Simulation summary

WN [P63mc], neutral W vacancy, 36-atom cell, W-rich by DFT (r2SCAN) (remark: doubtful: it includes the strain energy of another functional's geometry) -> energy of formation 1.68 eV
Hf2Zr2CN3 [P-6m2], neutral N-on-C antisite, 32-atom cell, from the pure elements by DFT-PBE (remark: doubtful: it includes the strain energy of another functional's geometry) -> energy of formation -2.03 eV
ordered Sn0.5Si0.5O2 [Cmmm], neutral tin monovacancy (VSn), biaxially strained by -1.5% in the (010) plane (tetragonal {110}), cell of 24 atoms, relative to the elemental phases by PET-OMat-S (machine-learned potential) -> energy of formation 8.16 eV
spinel CdIn2O4, neutral indium self-interstitial (In(i)), 28 atoms per supercell, pure elements as reference by PBE+D3(BJ) (remark: doubtful: it includes the strain energy of another functional's geometry) -> energy of formation 2.81 eV
gray selenium (Se), neutral hydrogen at an interstitial site (H(i)), 27 atoms per supercell, pure elements as reference by DFT (LDA) (remark: doubtful: it includes the strain energy of another functional's geometry) -> energy of formation 0.43 eV
LiAg3O2 [Ibam], neutral oxygen monovacancy (VO), 24 atoms per supercell, pure elements as reference by DFT-PBE -> energy of formation 1.72 eV
InGa3Se2S2 [P3m1], neutral S vacancy (next to 3 Ga), 32-atom cell, from the pure elements by DFT (LDA) (remark: doubtful: it includes the strain energy of another functional's geometry) -> energy of formation 3.50 eV
wulfenite (PbMoO4) [I4_1/a], neutral molybdenum self-interstitial (Mo(i)), 24 atoms per supercell, pure elements as reference by revTPSS (remark: doubtful: it includes the strain energy of another functional's geometry) -> energy of formation 2.05 eV
ordered W0.5Mo0.5S2 [P-3m1], neutral molybdenum self-interstitial (Mo(i)), 48 atoms per supercell, pure elements as reference by r2SCAN+rVV10 (remark: doubtful: it includes the strain energy of another functional's geometry) -> energy of formation 2.67 eV
B2 TiRu [Pm-3m], neutral antisite titanium on the ruthenium sublattice (TiRu), 32-atom supercell, Ti-rich conditions by PET-OMAD-S (machine-learned potential) -> energy of formation 0.43 eV
YAlO3 [Imma], neutral oxygen monovacancy (VO) (5-fold site), 40 atoms per supercell, pure elements as reference by DFT (r2SCAN) -> energy of formation 7.12 eV
LuThAl6 [P-6m2], neutral C interstitial, 24-atom cell, from the pure elements by DFT (r2SCAN) -> energy of formation 1.03 eV
Li2AgAl [F-43m], neutral lithium monovacancy (VLi) (next to 4 Ag and 4 Li), 32 atoms per supercell, pure elements as reference by SCAN (remark: doubtful: it includes the strain energy of another functional's geometry) -> energy of formation 1.44 eV
Hf2ZrS4Te2, neutral Zr-on-Hf antisite in a sheet, 36-atom cell, from the pure elements by DFT (r2SCAN) -> energy of formation -0.06 eV
In2AlP3 [P3m1], neutral phosphorus monovacancy (VP) (next to 4 In), 24 atoms per supercell, pure elements as reference by DFT-PBEsol (remark: doubtful: it includes the strain energy of another functional's geometry) -> energy of formation 2.26 eV
GaP [R-3m], neutral phosphorus self-interstitial (P(i)), 28-atom supercell, Ga-rich conditions by AM05 (remark: doubtful: it includes the strain energy of another functional's geometry) -> energy of formation 3.73 eV
ordered Ge2.5Si0.5N4 [F-43m], neutral germanium monovacancy (VGe) (4-fold site), 28 atoms per supercell, pure elements as reference by PBE+D3(BJ) (remark: doubtful: it includes the strain energy of another functional's geometry) -> energy of formation 8.67 eV
AlInO3 [R32], neutral Al-on-In antisite, 40-atom cell, from the pure elements by revPBE (remark: doubtful: it includes the strain energy of another functional's geometry) -> energy of formation -3.76 eV
vacancy-ordered double perovskite Rb2WCl6 [Fm-3m], neutral tungsten monovacancy (VW), 36 atoms per supercell, pure elements as reference by DFT (r2SCAN) -> energy of formation 3.03 eV
2H graphite (C), neutral hydrogen at an interstitial site (H(i)), 36 atoms per supercell, pure elements as reference by DFT (LDA) (remark: doubtful: it includes the strain energy of another functional's geometry) -> energy of formation 1.10 eV
Na2NiO2 [Immm], neutral nickel monovacancy (VNi), 35 atoms per supercell, pure elements as reference by DFT-PBEsol -> energy of formation 2.38 eV
ilmenite-type ZnSnO3 [R-3], neutral oxygen self-interstitial (O(i)), 40 atoms per supercell, pure elements as reference by DFT-PBE -> energy of formation 2.15 eV
SnGeSi4N8 [Pm], neutral nitrogen monovacancy (VN) (site 7 of 8), 28 atoms per supercell, pure elements as reference by DFT-PBE -> energy of formation 1.46 eV
Ge2Si5C [Pm], neutral silicon monovacancy (VSi) (site 3 of 5), 32 atoms per supercell, pure elements as reference by DFT-PBE -> energy of formation 1.57 eV